## Hf2SiGe in Pmn21
SCAN+rVV10 results
theoretical electronic band gap: 0.00 eV

## tetragonal Co<sub>5</sub>Al<sub>4</sub>Sn in P4/mmm
PBEsol results
compression modulus: 186 GPa

## trigonal Sn<sub>4</sub>TiS<sub>4</sub>Se<sub>6</sub> in P3m1
rVV10 results
lowest zone-center optical phonon frequency (negative if imaginary): -51.91 cm-1

## monoclinic Ag<sub>2</sub>CdThTe<sub>4</sub> in P2/m
PBEsol results
arithmetic mean of the Voigt and Reuss shear moduli: 15.20 GPa
polycrystalline Young's modulus (Hill): 41.64 GPa
Voigt-Reuss-Hill Poisson ratio ν<sub>VRH</sub>: 0.370
longitudinal wave speed c<sub>L</sub> in a polycrystal: 3.036 km/s
transverse wave speed c<sub>T</sub> in a polycrystalline solid: 1.380 km/s
Debye characteristic temperature from elastic data: 152.8 K

## trigonal CsRb<sub>2</sub>I<sub>3</sub> in P-3m1
LDA results
directionally averaged hole effective mass (harmonic mean): 0.893 m₀
arithmetic mean of the Voigt and Reuss shear moduli: 5.87 GPa
polycrystalline Young's modulus (Hill): 15.67 GPa
single-crystal elastic constant C11: 23.94 GPa
single-crystal elastic constant C12: 8.81 GPa

## cubic CaCu<sub>5</sub> in F-43m
PBEsol results
total EPC strength λ: 0.305
electronic mean free path ℓ at 300 K: 9.764 nm

## orthorhombic PtPbSe in Pca2<sub>1</sub>
rev-vdW-DF2 results
V/N: 23.1 A^3/atom

## SNF in P-421c, at 4 GPa
HSE06+D3(BJ) results
theoretical electronic band gap: 4.69 eV

## trigonal ordered Si<sub>0.5</sub>Sn<sub>0.5</sub> in P3m1, biaxial ε<sub>∥</sub> = -1.2%, (10-10) plane
HISS results
theoretical electronic band gap: 0.00 eV

## orthorhombic Zr<sub>3</sub>N<sub>4</sub> in Pnma
r²SCAN results
remark: without LO-TO splitting
highest Γ-point phonon frequency: 780 cm-1

## orthorhombic ordered Hg<sub>0.5</sub>Zn<sub>0.5</sub>S in Pmc2<sub>1</sub>
r²SCAN results
directionally averaged hole effective mass (harmonic mean): 0.308 m₀

## monoclinic BaSi<sub>4</sub>O<sub>9</sub> in C2, at the lattice parameters of PbSi<sub>4</sub>O<sub>9</sub>
WC results
theoretical minimum direct band gap: 4.770 eV

## tetragonal MgRh<sub>2</sub>Al in P4/mmm
PBEsol results
mean ρ<sub>0</sub> × λ over crystal directions: 11.48 10⁻¹⁶ Ω m²
ρλ figure of merit for basal-plane transport: 11.13 10⁻¹⁶ Ω m²
out-of-plane (c-axis) ρλ product: 12.27 10⁻¹⁶ Ω m²
Voigt-Reuss-Hill Poisson ratio ν<sub>VRH</sub>: 0.256
longitudinal wave speed c<sub>L</sub> in a polycrystal: 6.080 km/s
transverse wave speed c<sub>T</sub> in a polycrystalline solid: 3.484 km/s

## trigonal CdZn<sub>5</sub>S<sub>4</sub>Se<sub>2</sub> in P3m1, at p = 2 GPa
LDA results
theoretical electronic band gap: 1.24 eV

## monoclinic Ti<sub>3</sub>N<sub>4</sub> in C2/m
GLLB-SC results
theoretical minimum direct band gap: 1.260 eV

## AgNiZn2 in P4/mmm
r²SCAN results
lowest zone-center optical phonon frequency (negative if imaginary): 109.0 cm-1
e-ph resistivity at 300 K (I ∥ ab): 8.649 micro-ohm cm
e-ph resistivity at 300 K (I ∥ c): 7.140 micro-ohm cm
total EPC strength λ: 0.336
electronic mean free path ℓ at 300 K: 11.30 nm

## tetragonal Ca<sub>3</sub>Pd<sub>2</sub>Au in P4/mmm
LDA results
theoretical electronic band gap: 0.00 eV

## Co4Pt in I4/m
PBEsol+DMFT results
largest screened d-shell local moment in the paramagnetic phase: 0.987 Bohr magnetons
maximum instantaneous local moment of a d shell: 1.699 Bohr magnetons
m*/m<sub>band</sub>: 2.608

## rhombohedral AgAuTlBiCl<sub>6</sub> in R3
PBEsol results
effective mass of electrons: 0.77 m₀

## monoclinic CuCdGaS<sub>3</sub> in Cm
HSE06 results
theoretical electronic band gap: 1.45 eV

## TaCrSiC3 in P3m1
r²SCAN results
remark: without LO-TO splitting
highest Γ-point phonon frequency: 732 cm-1

## monoclinic ordered Cs<sub>0.5</sub>Rb<sub>0.5</sub>GeF<sub>3</sub> in Pm
HSE06 results
formation energy from the elements: -2.54 eV atom⁻¹

## Hf2Zr2CN3 in Cmmm
r²SCAN results
V/N: 12.1 A^3/atom

## rhombohedral RaSrSTe in R3m, uniaxial strain ε = +2% along [0001]
PET-MAD-S 1.6 (machine-learned potential) results
V/N: 36.7 A^3/atom